surface-bound Al(CH3CH(CH2)CH3)2I on Al3Ta(110) with aluminum termination by rev-vdW-DF2 (remark: some starts fell apart, so it may be short-lived) => shortest Al-Al bond length at the adsorbate/surface interface 2.68 Å, shortest Al–Ta bond length between adsorbate and surface 2.83 Å, shortest C–Al bond length between adsorbate and surface 2.30 Å, shortest I–Al bond length between adsorbate and surface 2.78 Å, max. Al-C bond length (adsorbate) 2.19 Å, r_max(C–C), adsorbate-internal bonds 1.55 Å
(111) twin boundary in m-ZrO2 by r2SCAN (remark: from thin grains and few k-points, so it can be tenths of an eV off; the two grains' band edges are offset, which narrows the gap) => theoretical Eg 3.82 eV
clean W(110) surface, reaction SiMe2(NMe2)2 → C6H17N2Si* + H* (by C-H scission; SiMe2(NMe2)2 = bis(dimethylamino)dimethylsilane), 1.13 nm² surface unit cell by optB88-vdW//r2SCAN+rVV10 (remark: r2SCAN+rVV10 missed its lab check on barriers) => barrier height measured from the adsorbed state 0.34 eV, transition-state level, with the zero of energy at the separated reactants -1.27 eV
V_Mo vacancy in freestanding 1L-MoS2 (2H phase) at biaxial strain ε = +4% (tensile) by r2SCAN+rVV10 (remark: the carrier is lower when delocalised; such values missed their lab check) => trap level Et − Ev (+1/0) -0.39 eV, trap depth Ec − Et (+1/0) 1.27 eV, CTL (+1/0) w.r.t. vacuum -6.30 eV
amorphous 3:1:1 indium-gallium-zinc oxide, O atom (bonded to 1 In, 1 Ga and 2 Zn at 1.95 to 2.13 Å), quenched structure 1, no defects by HSE06 on r2SCAN geometries (remark: such values missed their lab check; a learned potential made the glass) => C_Q(¹⁷O) 2.11 MHz
3C-carborundum [F-43m], Fe-for-Si substitution (Fe_Si), defect density 1e20 cm-3, -1 charge state, 5 unpaired spins, 300 K, BTE-RTA, electron-phonon scattering not included by r2SCAN + T-matrix and Boltzmann transport (remark: this method missed its lab check on dopants that give free carriers; the defect's scattering is probably a little low; leaves out scattering by the defect's spin or reorientation; may not be converged in the phonon mesh) => phonon frequency at 50% cumulative lattice thermal conductivity 2.7 THz, phonon mean free path at 50% cumulative thermal conductivity 1100 nm
chlorine-terminated m-HfO2(-111) with a Cl surface density of 9.2 nm⁻², reaction Hf(HCOO)2* + 2 Cl* → Hf vacancy + HfCl2(HCOO)2(g) at a top Hf atom (originally bonded to 4 O and 3 Cl), surface unit cell of 1.31 nm² by ωB97M-V//r2SCAN+rVV10 (remark: not checked against measurements; includes the strain of a crowded layer; may include a rearrangement of the surface) => energy to desorb the etch product 3.43 eV
low-density amorphous InGaZnO4 (5.24 g/cm³), O atom (bonded to 1 In, 1 Ga and 1 Zn; 2.82 Å from the defect) at an O vacancy holding one H (charge -1; as H on metal; the missing O was bonded to 2 Ga and 1 Zn; nearest metals Zn at 1.5 Å, Ga at 1.7 Å, Ga at 2.1 Å, In at 3.3 Å and In at 3.8 Å) by r2SCAN (remark: such values missed their lab check; a learned potential made the glass; metals trap two of the electrons, and in HSE06 such forms are almost never as stable as charge +1) => C_Q(¹⁷O) 5.63 MHz, EFG asymmetry parameter η 0.47
gaseous IrMe(CO)3, name: tricarbonyl(methyl)iridium by ωB97M-V without VV10//ωB97X-D3(BJ) => permanent electric dipole moment 0.16 D
aqueous hydrolysis of the silicon model compound SiH(OH)2-SiH3 at the Si-Si bond, in neat water with 3 additional explicit waters, direct route without adduct formation by r2SCAN-D4/SMD//B3LYP-D4 (remark: this method missed its lab check; the change with temperature is unreliable) => log10 of the Eyring rate constant per bond (s⁻¹) in pure water at 80 °C -1.2, log10 of the Eyring rate constant per bond (s⁻¹) in pure water at 160 °C -0.2
cubic copper [Fm-3m], nitrogen interstitial at an intrinsic-type stacking fault with (111) fault plane by RPBE on r2SCAN geometries (remark: not checked against measurements) => E_seg at the most favorable fault site, negative for attraction to the fault -0.189 eV
clean Ru(0001) surface, reaction SiMe3Cl → SiMe3* + Cl* (SiMe3Cl = chlorotrimethylsilane), at a gas pressure of 10 Pa, in a 1.01 nm² simulation cell by transition-state theory on rev-vdW-DF2//r2SCAN+rVV10 (remark: this method missed its lab check on sticking probabilities; with estimated vibrations) => log10 of the net turnover frequency in s⁻¹ at 150 °C, neglecting competing reactions 1.1, log10 of the net turnover frequency in s⁻¹ at 250 °C, neglecting competing reactions 0.9, log10 of the net turnover frequency in s⁻¹ at 350 °C, neglecting competing reactions 0.8, log10 of the net turnover frequency in s⁻¹ at 450 °C, neglecting competing reactions 0.1
elementary step HCOOH* + Cl* → HCOO* + HCl* on Mo(321) by harmonic transition-state theory on optB88-vdW//rev-vdW-DF2 (remark: the same calculation in rev-vdW-DF2 missed its lab check on barriers) => log10 of the forward rate constant in s⁻¹ at 200 °C, per site at unit coverages -1.3, log10 of the forward rate constant in s⁻¹ at 300 °C, per site at unit coverages 1.2, log10 of the forward rate constant in s⁻¹ at 400 °C, per site at unit coverages 3.0, log10 of the reverse rate constant in s⁻¹ at 300 °C, per site at unit coverages 11.0
gas-phase dissociative ionization e⁻ + Al(tBu)Cl2 → AlCl2⁺ + tBu + 2 e⁻ by PBE0-D3(BJ)//ωB97X-D3(BJ) (remark: not checked against measurements) => thermochemical threshold Eth(0 K) 10.74 eV
a-SiO2 (4.1 OH/nm²), MoO2Cl2 adsorbed on a full inhibitor layer of butanoic acid (bound by nPrCOOH + OH* → C4H7O2* + H2O; 3.4 per nm²), less one molecule per cell,, 1.45 nm² surface unit cell by transition-state theory on optB88-vdW//r2SCAN+rVV10 (remark: not checked against measurements; one patch of a glass that a learned potential made; the slab has a lower form; with estimated vibrations) => Arrhenius parameter Ea of molecular desorption at 400 °C 0.83 eV, log10 of the molecular desorption rate constant in s⁻¹ at 250 °C 10.0, log10 of the molecular desorption rate constant in s⁻¹ at 400 °C 11.8, log10 of the molecular desorption rate constant in s⁻¹ at 550 °C 12.9
alpha-Al2O3 [R-3c], Be on Al's site, in its lowest form at each charge by DD-r2SCAN (remark: the supercell may bias an open shell's anisotropy; not checked against measurements) => minimum eigenvalue of the elastic dipole tensor P(q = +1), electron chemical potential at the VBM (positive for a defect that expands the host) -2.8 eV, intermediate principal value of the elastic dipole tensor (positive = expansive) for charge state +1, Fermi level at the VBM -2.1 eV, most positive principal value of the elastic dipole tensor for charge state +1, Fermi level pinned at the VBM (positive for an expansive defect) 13.7 eV